First-principles data

When a free-standing (100) film of 6 cation layers cut from polar orthorhombic (Pca21) Hf0.5Zr0.5O2 (polar axis c, Hf and Zr in alternate planes, 1×2 cell, bare, doped with 1 Ca for Hf and 1 O vacancy per 51 Å² cell, dopants in the outermost cation layer at the face with the lower vacuum level before doping) is calculated with one-shot HSE06 on r²SCAN+rVV10 orbitals and geometries (remark: the same calculation in r2SCAN+rVV10 missed its lab check; the doped film is only metastable with the dopants in the middle; includes a rearrangement of a face with the dopants in the middle), the ΔE_seg(Ca) relative to the middle of the film, < 0 if favorable is -1.240 eV per Ca.